Simulation summary

| Compound | System | Theory | Remark | Molecular adsorption energy (negative if bound) [eV] |
|---|---|---|---|---|
| SiOCH model surface of methylated a-SiO₂ (2.8 Si-CH₃/nm², 1.4 OH/nm²) | MoF6 adsorbed, 1.45 nm² cell | HSE06-D3(BJ)//r²SCAN+rVV10 | not checked against measurements; one patch of a glass that a learned potential made; the slab may have a lower form | -0.56 |
| pristine (100) surface of TiN | MoCl5 adsorbed on a full inhibitor layer of ethanol (bound by EtOH → C2H5O* + ½ H2; 6.7 per nm²), 1.78 nm² cell | optB88-vdW//r²SCAN+rVV10 | not checked against measurements; the adsorbed precursor is ionized, so this holds only at about one per cell | -1.48 |
| Ru (0001), bare | octylphosphonic acid adsorbed, 1.57 nm² cell | RPBE//r²SCAN+rVV10 | not checked against measurements; crowded by its periodic images | 0.43 |
| Mo (110), bare | MoCl5 adsorbed on a full inhibitor layer of aniline (bound by aniline → C6H6N* + ½ H2; 2.6 per nm²), less one molecule per cell,, 1.54 nm² cell | r²SCAN+rVV10 | not checked against measurements | -6.45 |
| OH-terminated amorphous Al₂O₃ (7.2 OH nm⁻²) | trimethoxy(phenyl)silane adsorbed, 2.22 nm² cell | r²SCAN+rVV10 | not checked against measurements; one patch of a glass that a learned potential made; the slab has a lower form | -1.67 |
| a-Si₃N₄ surface bearing 4.3 NH₂ groups and 4.3 NH groups per nm² | HfCl4 adsorbed on a full inhibitor layer of butanoic acid (bound by nPrCOOH + NH2* → C4H7O2* + NH3; 4.3 per nm²), 1.16 nm² cell | rev-vdW-DF2//r²SCAN+rVV10 | not checked against measurements; one patch of a glass that a learned potential made; the slab has a lower form | -0.88 |
| W (110), bare | dicarbonyl(methylcyclopentadienyl)(nitrosyl)molybdenum adsorbed on a full inhibitor layer of bis(dimethylamino)dimethylsilane (bound by SiMe2(NMe2)2 → SiC4H12N* + C2H6N*; 1.3 per nm²), less one molecule per cell,, 1.48 nm² cell | optB88-vdW//r²SCAN+rVV10 | not checked against measurements | -4.15 |
| OH-terminated amorphous HfO₂ (6.7 OH nm⁻²) | HfCl4 adsorbed on a full inhibitor layer of bis(dimethylamino)dimethylsilane (bound by SiMe2(NMe2)2 + H* → SiC4H12N* + C2H7N; 1.7 per nm²), 1.19 nm² cell | optB88-vdW//r²SCAN+rVV10 | not checked against measurements; includes a rearrangement of the surface; one patch of a glass that a learned potential made | -2.13 |
| bare Cu(111) | RuO4 adsorbed on a full inhibitor layer of HCOOH (bound by HCOOH → CHO2* + ½ H2; 6.7 per nm²), 1.48 nm² cell | rev-vdW-DF2//r²SCAN+rVV10 | not checked against measurements; the inhibitors move aside, over an unknown barrier | -0.90 |
| OH-terminated amorphous Ta₂O₅ (4.7 OH nm⁻²) | H2 adsorbed on a full inhibitor layer of butanethiol (bound by BuSH + OH* → C4H9S* + H2O; 3.1 per nm²), 1.27 nm² cell | HSE06-D3(BJ)//r²SCAN+rVV10 | r2SCAN+rVV10 missed its lab check on layers' densities and losses; one patch of a glass that a learned potential made; the slab has a lower form | -0.06 |